Calculated properties

monoclinic magnesium chromate (MgCrO4) (No. 12) / HSE06 / calculated smallest valence-to-conduction band separation at the same k-point: 3.78 eV / calculated energy gap including spin-orbit interaction: 3.78 eV